Calculations on SrPbCu₄O₆ (space group C2/m, no. 12) with GAM yield an atomic volume of 14.6 Å^3/atom.
Calculations on Ru6Co6CuNi3 (space group Fmm2) with BEEF-vdW yield a density of states within about 0.4 eV of the Fermi energy of 1.276 states/eV per atom, a degree of spin polarisation around E_F of -13.54 % and a highest spin magnetic moment among all atomic sites of 1.644 μB.
Calculations on Cs₂RbAsF₆ (space group Fm3̄m, no. 225) with HSE06 yield a formation energy from the elements of -2.56 eV atom⁻¹.
With HSE06, we obtain for A15 V₃Rh a computed E_gap of 0.00 eV. In the lab, it shows a band gap of 0 eV (A15, a metal, no gap).
Calculations on TiW₈ (space group I4/mmm, no. 139) with MACE-MPA-0 (machine-learned potential) yield a lowest optical phonon frequency at Γ (imaginary shown as negative) of 122.7 1/cm.
With DD-r2SCANH, we obtain for Rb₂HgSnSe₄ (space group I4̄2m, no. 121) a computed direct gap E_g,dir of 2.825 eV.
Calculations on lithium niobate-type zinc metagermanate (under an applied pressure of 1.5 GPa) with HSE06 yield a computed direct gap E_g,dir of 3.781 eV and a hole eff. mass (directional harmonic avg.) of 2.753 m0.
With PBEsol, we obtain for Sc2LiAgSe4 (space group Ima2) a hole eff. mass (directional harmonic avg.) of 0.498 m0.